Calculated properties

## Ba3Mn2IrO9 in R-3m, (10-14) face, half a layer of O termination above Mn2O2, from the bulk band edges
HSE06 hybrid DFT results
electron affinity: 5.0 eV

## Cs3(B12H12)Cl in R-3m, (10-11) face, half a layer of Cs2Cl termination above H, from the bulk band edges
r2SCAN meta-GGA results
electron affinity: 0.1 eV

## ZrOTe in P4/nmm, interstitial Te
HSE06 hybrid DFT results
transition level above valence band (+2/+1): 1.12 eV
transition level below conduction band (+2/+1): 0.17 eV
transition level above valence band (+1/0): 1.25 eV
transition level below conduction band (+1/0): 0.04 eV

## Rh2CuGa in Fm-3m, (110) face, Rh2CuGa termination above Rh2CuGa
r2SCAN meta-GGA results
outer atoms move out from slab middle (Rh): -0.09 Å
outer atoms move out from slab middle (Cu): 0.08 Å
outer atoms move out from slab middle (Ga): 0.01 Å